Calculated properties

wurtzite gallium nitride [P6_3mc, no. 186], (F_N + Sc_Ga) complex, charge +2, atom: F with 1 Sc at 2.09 Å and 3 Ga at 2.19 to 2.31 Å, part of the defect by r²SCAN → Bader charge of F (ground state) -0.83 e
In in place of Al at the 180° domain wall on (21-30) in wurtzite AlN, an IDB* with a kink every 2½ cells, whose step moves those kinks, charge 0, one defect per 123 Å² of wall by r2SCAN+rVV10 (remark: not checked against measurements) → binding energy to the wall (positive if they attract) 0.026 eV, size of its energy difference between the two domains 0.000 eV